CoMn2Ni (P4/mmm) was studied in DFT-PBEsol, where its elastic constant C12 equals 166.7 GPa, its elastic constant C13 equals 134.2 GPa, its elastic constant C33 equals 261.7 GPa, its elastic constant C44 equals 114.9 GPa, its largest spin moment on one atom equals 3.174 μB and its Poisson's ratio (Hill average) equals 0.294.
FeNiPt (P3m1) was studied in DFT-PBEsol, where its elastic constant C12 equals 156.3 GPa, its elastic constant C13 equals 141.6 GPa, its elastic constant C33 equals 395.3 GPa, its elastic constant C44 equals 79.61 GPa, its largest spin moment on one atom equals 2.775 μB and its Poisson's ratio (Hill average) equals 0.311.
RuFeCoSi (F-43m) was studied in DFT (LDA), where its elastic constant C12 equals 219.1 GPa, its elastic constant C44 equals 126.9 GPa, its largest spin moment on one atom equals 2.627 μB, its Poisson's ratio (Hill average) equals 0.330, its longitudinal speed of sound in a polycrystal equals 6.755 km/s and its transverse speed of sound in a polycrystal equals 3.400 km/s.
Within DFT-PBE, Ni2Pd (P-3m1) is found to have an elastic constant C12 of 132.7 GPa, an elastic constant C13 of 113.0 GPa, an elastic constant C33 of 315.4 GPa, an elastic constant C44 of 70.79 GPa, a largest spin moment on one atom of 0.744 μB and a Poisson's ratio (Hill average) of 0.315.
MnS2Zn (P4/mmm) was studied in DFT (LDA), where its elastic constant C12 equals 53.68 GPa, its elastic constant C13 equals 48.79 GPa, its elastic constant C33 equals 179.7 GPa, its elastic constant C44 equals 39.85 GPa, its largest spin moment on one atom equals 3.530 μB and its Poisson's ratio (Hill average) equals 0.255.
Al2CoCu (P4/mmm) was studied in DFT-PBEsol, where its elastic constant C12 equals 102.0 GPa, its elastic constant C13 equals 138.4 GPa, its elastic constant C33 equals 182.8 GPa, its elastic constant C44 equals 125.6 GPa, its largest spin moment on one atom equals 0.371 μB and its Poisson's ratio (Hill average) equals 0.295.
Within DFT-PBE, CoCu (P-6m2) is found to have an elastic constant C12 of 149.4 GPa, an elastic constant C13 of 86.17 GPa, an elastic constant C33 of 286.7 GPa, an elastic constant C44 of 46.81 GPa and a largest spin moment on one atom of 1.710 μB.
Within DFT-PBE, Fe2NiRu (P4/mmm) is found to have an elastic constant C12 of 186.5 GPa, an elastic constant C13 of 128.8 GPa, an elastic constant C33 of 127.3 GPa, an elastic constant C44 of 94.48 GPa and a largest spin moment on one atom of 2.708 μB.
Within DFT-PBEsol, CoCu3 (Pm-3m) is found to have an elastic constant C12 of 159.5 GPa, an elastic constant C44 of 97.80 GPa, a largest spin moment on one atom of 1.290 μB, a Poisson's ratio (Hill average) of 0.354, a longitudinal speed of sound in a polycrystal of 5.212 km/s and a transverse speed of sound in a polycrystal of 2.480 km/s.
MnNiZn2 (P4/mmm) was studied in DFT (LDA), where its elastic constant C12 equals 73.25 GPa, its elastic constant C13 equals 159.6 GPa, its elastic constant C33 equals 185.6 GPa, its elastic constant C44 equals 131.2 GPa and its largest spin moment on one atom equals 2.391 μB.
AsBrCr (R3m) was studied in DFT-PBEsol, where its elastic constant C12 equals 24.89 GPa, its elastic constant C13 equals 22.02 GPa, its elastic constant C33 equals 86.21 GPa and its elastic constant C44 equals 19.41 GPa.
CoFe2Pd (P4/mmm) was studied in DFT-PBE, where its elastic constant C12 equals 88.51 GPa, its elastic constant C13 equals 150.0 GPa, its elastic constant C33 equals 240.5 GPa, its elastic constant C44 equals 96.81 GPa and its largest spin moment on one atom equals 2.887 μB.